DFT results

clean Mo(110), bis(tert-butylimido)bis(dimethylamido)molybdenum adsorbed on a full inhibitor layer of acetylacetone (enol) (bound by Hacac → C5H7O2* + ½ H2; 3.3 per nm²), less one molecule per cell,, 1.54 nm² cell by r2SCAN+rVV10 -> closest H···Mo contact, H of the molecule to Mo of the surface 2.93 Å, precursor Mo height above the top non-hydrogen atom of the undisturbed layer 3.1 Å, net molecular charge in the adsorbed state (Bader partitioning) -0.02 e